Simulation summary

## CaCuIn (No. 189)
hybrid DFT (HSE06) results
remark: doubtful: it includes the strain energy of another functional's geometry
formation energy from the elements: -0.32 eV/atom

## ordered NiTe₀.₅Se₁.₅ (No. 12)
r2SCAN+D3(BJ) results
formation energy from the elements: -0.32 eV/atom

## ordered Hg₀.₂₅Zn₀.₇₅Se (No. 156)
optB88-vdW results
remark: doubtful: it includes the strain energy of another functional's geometry
formation energy from the elements: -0.54 eV/atom

## Cs₂HgSnTe₄ (No. 121)
DFT (PBEsol) results
formation energy from the elements: -0.58 eV/atom

## Cs4RhO4 (C2/m)
mBEEF results
remark: doubtful: it includes the strain energy of another functional's geometry
formation energy from the elements: -1.30 eV/atom

## WAlN₂ (No. 156)
hybrid DFT (HSE06) results
remark: doubtful: it includes the strain energy of another functional's geometry
formation energy from the elements: -0.68 eV/atom

## α-Gd₂S₃
DFT (PBEsol) results
formation energy from the elements: -2.18 eV/atom

## V4Au2CN (P-3m1)
DFT (r2SCAN) results
formation energy from the elements: -0.61 eV/atom

## MgV₂Rh₃ (No. 123)
r2SCAN+rVV10 results
formation energy from the elements: -0.43 eV/atom

## Hf₆Sn₂Ge (No. 189)
DFT (r2SCAN) results
formation energy from the elements: -0.52 eV/atom

## Ti₂SiO₆ (No. 9)
DFT (PBEsol) results
formation energy from the elements: -2.98 eV/atom

## Ba2GeAs2 (P21/c)
DFT (r2SCAN) results
formation energy from the elements: -1.10 eV/atom

## Fe₂NiAs (No. 139)
TM results
remark: doubtful: it includes the strain energy of another functional's geometry
formation energy from the elements: -0.16 eV/atom

## LaIr2Ge (I41/amd)
rVV10 results
remark: doubtful: it includes the strain energy of another functional's geometry
formation energy from the elements: -0.74 eV/atom

## ordered SnS₁.₅Te₀.₅ (No. 12)
rVV10 results
remark: doubtful: it relaxed to a cell whose proportions differ from the given one's by over 8%
formation energy from the elements: -0.37 eV/atom

## SrAuP (I41md)
SG4 results
remark: doubtful: it includes the strain energy of another functional's geometry
formation energy from the elements: -0.86 eV/atom

## ordered RhIn₀.₂Al₀.₈ (No. 123)
r2SCAN+D3(BJ)-ATM results
formation energy from the elements: -1.05 eV/atom

## Ba₆Mg₂In (No. 69)
r2SCAN+SOC results
remark: doubtful: it includes the strain energy of another functional's geometry
formation energy from the elements: -0.17 eV/atom

## AgHg₂AlSe₄ (No. 121)
DFT (r2SCAN) results
formation energy from the elements: -0.49 eV/atom

## Mg3Se2Te (Cc)
PET-OMat-S (machine-learned potential) results
formation energy from the elements: -1.12 eV/atom

## Zn₄SiGeSe₈ (No. 82)
DFT (r2SCAN) results
formation energy from the elements: -0.54 eV/atom

## SrNiSi (No. 198)
DFT (LDA) results
remark: doubtful: it includes the strain energy of another functional's geometry
formation energy from the elements: -0.59 eV/atom

## ordered Ta₀.₂₅Nb₁.₇₅N₃ (No. 6)
GAM results
remark: doubtful: it includes the strain energy of another functional's geometry
formation energy from the elements: -0.25 eV/atom

## Ba₃Mg₄Au₄ (No. 71)
DFT (r2SCAN) results
formation energy from the elements: -0.62 eV/atom

## Pd₂Si (No. 129)
DFT (PBEsol) results
formation energy from the elements: -0.69 eV/atom
experimental value: Pd2Si (P-62m): formation enthalpy -240.2 kJ/mol, or -0.8297 eV/atom

## Ba₂VO₄ (No. 14)
BEEF-vdW results
remark: doubtful: it includes the strain energy of another functional's geometry
formation energy from the elements: -2.83 eV/atom

## ordered Sc₀.₈₇₅In₀.₁₂₅N (No. 123)
DFT (r2SCAN) results
formation energy from the elements: -1.90 eV/atom

## TaMnRh₆ (No. 123)
AM05 results
remark: doubtful: it includes the strain energy of another functional's geometry
formation energy from the elements: -0.33 eV/atom

## HgPo (P3121)
PET-MAD-S 1.6 (machine-learned potential) results
formation energy from the elements: -0.03 eV/atom

## φ-AgIn₂
DFT (PBEsol) results
formation energy from the elements: -0.06 eV/atom

## FeB4 (Pnnm)
SevenNet-0 (machine-learned potential) results
formation energy from the elements: -0.26 eV/atom

## Ti2TaMo3 (P4mm)
DFT (r2SCAN) results
formation energy from the elements: -0.10 eV/atom